First-principles data

TiO2 in Pm-3m by r2SCAN+rVV10 → bulk modulus K 149 GPa [experiment: TiO2 (rutile, P42/mnm): bulk modulus 222 GPa (298 K)]
cuprous phosphide in I-43d by r²SCAN → bulk modulus K 126 GPa
Th3Os4Si4 in I-43m by r²SCAN → bulk modulus K 185 GPa
Mg17AlTe18 in P2/m by r²SCAN → bulk modulus K 29 GPa